inverse perovskite Ti3InN, +2% biaxial strain in the (001) plane by LDA (remark: without LO-TO splitting) → highest zone-center phonon 668 cm⁻¹
PdSnIn2 (space group No. 65) by r2SCAN (remark: without LO-TO splitting) → highest zone-center phonon 215 cm⁻¹
MgLaGe2 (space group P4/mmm) by optPBE-vdW (remark: without LO-TO splitting) → highest zone-center phonon 202 cm⁻¹
ordered ZrIn0.5Al0.5 (space group No. 123), -1% biaxial strain in the (100) plane by HSE06 (remark: without LO-TO splitting) → highest zone-center phonon 310 cm⁻¹
Zr3S2Se4 (space group R3), +1% uniaxial strain along [0001] by PET-OMat-S+D3(BJ) (machine-learned potential) (remark: without LO-TO splitting) → highest zone-center phonon 309 cm⁻¹
Co2HfSi2 (space group No. 139), +1.5% biaxial strain in the (100) plane by HSE06 (remark: without LO-TO splitting) → highest zone-center phonon 505 cm⁻¹
ordered Au2AgZn0.5Cd0.5 (space group No. 139) by PET-MAD-S 1.6 (machine-learned potential) (remark: without LO-TO splitting) → highest zone-center phonon 167 cm⁻¹
alpha-stannous selenide, -1.6% uniaxial strain along [100] by LDA (remark: without LO-TO splitting) → highest zone-center phonon 188 cm⁻¹
ZnSiS3 (space group No. 148) by optPBE-vdW (remark: without LO-TO splitting) → highest zone-center phonon 459 cm⁻¹
BaHfV2O8 (space group No. 164) by LDA (remark: without LO-TO splitting) → highest zone-center phonon 1013 cm⁻¹
Zr2RuSi2 (space group No. 71), +1% uniaxial strain along [001], other dimensions held by PET-OMat-S (machine-learned potential) (remark: without LO-TO splitting) → highest zone-center phonon 419 cm⁻¹
LuScB2O6 (space group No. 148), -1% uniaxial strain along [0001] by HSE06 (remark: without LO-TO splitting) → highest zone-center phonon 1266 cm⁻¹